Simulation summary

Calculations on orthorhombic TiNb$_{6}$Ga (No. 38) with r²SCAN yield a shear modulus μ of 31.6 GPa, an E-modulus of 89.0 GPa, a Poisson's ratio of 0.41, a density ρ of 7.99 g/cm³, a bulk modulus B of 159 GPa and a universal anisotropy index (5G_V/G$_{R}$ + K$_{V}$/K$_{R}$ − 6) of 0.58.
With r2SCAN+U, we obtain for monoclinic K$_{2}$MnPO$_{3}$F$_{4}$ (No. 14) a shear modulus μ of 12.5 GPa, an E-modulus of 33.3 GPa, a Poisson's ratio of 0.33, a density ρ of 2.80 g/cm³, a bulk modulus B of 32.0 GPa and a universal anisotropy index (5G_V/G$_{R}$ + K$_{V}$/K$_{R}$ − 6) of 0.64.
Calculations on tetragonal BeCN$_{2}$ (No. 119) with r²SCAN yield a shear modulus μ of 39.3 GPa, an E-modulus of 107 GPa, a Poisson's ratio of 0.36, a density ρ of 2.15 g/cm³, a bulk modulus B of 111 GPa and a universal anisotropy index (5G_V/G$_{R}$ + K$_{V}$/K$_{R}$ − 6) of 9.8.
Calculations on monoclinic MgHf$_{2}$Zr$_{3}$N$_{6}$ (No. 12) with r²SCAN yield a shear modulus μ of 170 GPa, an E-modulus of 417 GPa, a Poisson's ratio of 0.22, a density ρ of 8.79 g/cm³, a bulk modulus B of 250 GPa and a universal anisotropy index (5G_V/G$_{R}$ + K$_{V}$/K$_{R}$ − 6) of 0.11.
With r²SCAN, we obtain for Zr6PdAs2 (P-62m) a shear modulus μ of 65.8 GPa, an E-modulus of 169 GPa, a Poisson's ratio of 0.28, a density ρ of 7.36 g/cm³, a bulk modulus B of 129 GPa and a universal anisotropy index (5G_V/G$_{R}$ + K$_{V}$/K$_{R}$ − 6) of 0.15.
Calculations on tetragonal MgAu$_{5}$Al (No. 123) with r²SCAN yield a shear modulus μ of 27.1 GPa, an E-modulus of 75.7 GPa, a Poisson's ratio of 0.40, a density ρ of 13.8 g/cm³, a bulk modulus B of 122 GPa and a universal anisotropy index (5G_V/G$_{R}$ + K$_{V}$/K$_{R}$ − 6) of 0.86.
With r²SCAN, we obtain for Hf3Ni8Ga (R3m) a shear modulus μ of 79.7 GPa, an E-modulus of 210 GPa, a Poisson's ratio of 0.32, a density ρ of 11.4 g/cm³, a bulk modulus B of 191 GPa and a universal anisotropy index (5G_V/G$_{R}$ + K$_{V}$/K$_{R}$ − 6) of 0.23.
Calculations on Fe3TiV2(PO4)6 (P1) with r2SCAN+U yield a shear modulus μ of 50.0 GPa, an E-modulus of 135 GPa, a Poisson's ratio of 0.35, a density ρ of 3.41 g/cm³, a bulk modulus B of 148 GPa and a universal anisotropy index (5G_V/G$_{R}$ + K$_{V}$/K$_{R}$ − 6) of 0.55.
With r²SCAN, we obtain for monoclinic Sc$_{6}$P$_{2}$OS$_{3}$ (No. 12) a shear modulus μ of 72.3 GPa, an E-modulus of 176 GPa, a Poisson's ratio of 0.22, a density ρ of 3.60 g/cm³, a bulk modulus B of 104 GPa and a universal anisotropy index (5G_V/G$_{R}$ + K$_{V}$/K$_{R}$ − 6) of 0.29.
With r²SCAN, we obtain for Ca3BCNCl2 (Pnma) a shear modulus μ of 26.3 GPa, an E-modulus of 68.7 GPa, a Poisson's ratio of 0.31, a density ρ of 2.54 g/cm³, a bulk modulus B of 58.0 GPa and a universal anisotropy index (5G_V/G$_{R}$ + K$_{V}$/K$_{R}$ − 6) of 1.1. When it is measured, the density is 2.53 g/cm³ (orthorhombic, X-ray density).
Calculations on rhombohedral Th$_{3}$Pt$_{4}$ (No. 148) with r²SCAN yield a shear modulus μ of 28.2 GPa, an E-modulus of 79.1 GPa, a Poisson's ratio of 0.40, a density ρ of 15.4 g/cm³, a bulk modulus B of 135 GPa and a universal anisotropy index (5G_V/G$_{R}$ + K$_{V}$/K$_{R}$ − 6) of 0.35.
Calculations on tetragonal La$_{4}$Sn$_{2}$O (No. 139) with r²SCAN yield a shear modulus μ of 30.4 GPa, an E-modulus of 78.5 GPa, a Poisson's ratio of 0.29, a density ρ of 6.39 g/cm³, a bulk modulus B of 61.3 GPa and a universal anisotropy index (5G_V/G$_{R}$ + K$_{V}$/K$_{R}$ − 6) of 0.36.
Calculations on rhombohedral YMgPd$_{4}$Al$_{2}$ (No. 166) with r²SCAN yield a shear modulus μ of 37.7 GPa, an E-modulus of 102 GPa, a Poisson's ratio of 0.35, a density ρ of 7.32 g/cm³, a bulk modulus B of 103 GPa and a universal anisotropy index (5G_V/G$_{R}$ + K$_{V}$/K$_{R}$ − 6) of 1.2.
With r2SCAN+U+rVV10, we obtain for C6H10BaNiO11 (Cc) a shear modulus μ of 13.2 GPa, an E-modulus of 33.6 GPa, a Poisson's ratio of 0.28, a density ρ of 2.57 g/cm³, a bulk modulus B of 24.7 GPa and a universal anisotropy index (5G_V/G$_{R}$ + K$_{V}$/K$_{R}$ − 6) of 0.61.
Calculations on BaTa2V2O11 (R-3m) with r²SCAN yield a shear modulus μ of 44.0 GPa, an E-modulus of 114 GPa, a Poisson's ratio of 0.30, a density ρ of 5.13 g/cm³, a bulk modulus B of 91.4 GPa and a universal anisotropy index (5G_V/G$_{R}$ + K$_{V}$/K$_{R}$ − 6) of 0.52.
Calculations on Na2ZrF6 (P21/c) with r²SCAN yield a shear modulus μ of 22.2 GPa, an E-modulus of 57.5 GPa, a Poisson's ratio of 0.29, a density ρ of 3.53 g/cm³, a bulk modulus B of 45.8 GPa and a universal anisotropy index (5G_V/G$_{R}$ + K$_{V}$/K$_{R}$ − 6) of 0.52.